Simulation summary

| Crystal | Symmetry | Functional | Result |
|---|---|---|---|
| orthorhombic RhPd14Sn | Amm2 | r2SCAN | worst-axis ρ0λ 18.6 ×10⁻¹⁶ Ω m²; transport spin polarization 14 % |
| monoclinic Y2Ag3SnSe6 | C2/m | r2SCAN | DOS at the Fermi level 0.19 per eV per atom |